Calculated properties

Formula; Symmetry; Functional; Calculated band gap [eV]
CaMgIn; P6̄2m, No. 189; r²SCAN; 0.00
V₃Ni₅Sb₅; C2, No. 5; HSE; 0.61
Hf₃GeO₈; P4̄3m, No. 215; HSE; 6.10
K₅SnBi₃; P2₁/c, No. 14; HSE; 0.46
Co2NiPd6; Fmmm; r²SCAN; 0.00
Pd₃GeSe; Pmc2₁, No. 26; HSE; 0.00
NaBaPuCl₆; P3̄1c, No. 163; r2SCAN+U; 2.06
Hf₃SiN; Cmcm, No. 63; r²SCAN; 0.00
SrBiRhO₆; P3̄1c, No. 163; HSE; 0.94
PbReO4Cl; C2/m; HSE; 4.03
V4O7F5; P1; HSE; 2.44
C₁₆H₁₈Cu₃N₂O₁₈P₄; P1̄, No. 2; HSE; 4.00
C18H48Ge5; R3; HSE; 5.61
MgInPuCl6; P-31c; r2SCAN+U; 1.98
MnPdRhS4; Imma; HSE; 0.00
C5H5BBrNO2; P21/c; HSE; 4.51
CsTl₂CdF₅; Immm, No. 71; HSE; 4.53
C16H20INO2; P-1; r2SCAN+rVV10; 1.85
InNpCl₅; C2/c, No. 15; HSE; 2.46
Pd₅AuGa₆; Cmmm, No. 65; r²SCAN; 0.00
Na₈Fe₂O₇; P2₁/c, No. 14; HSE; 3.48
Rb2Mg3Cl8; C2/m; HSE; 6.25
CaTeO₃; Pnma, No. 62; r²SCAN; 3.91
Y8PtSe4S3; R-3m; r²SCAN; 0.00
CaGdAgF6; P-6; r²SCAN; 4.04
LaGeBO₅; P3₁, No. 144; HSE; 6.09
MgTi4O8; F-43m; HSE; 1.13
AgPH2Se4; P1; HSE; 2.47
KNi3(CO3)4; R32; r2SCAN+U; 0.00
C₁₂H₈Br₂N₄Ni; Fdd2, No. 43; HSE; 3.02
Cs₂RbBAs₂; C2/c, No. 15; HSE; 2.14
YSiSe₃; P2₁/c, No. 14; HSE; 2.72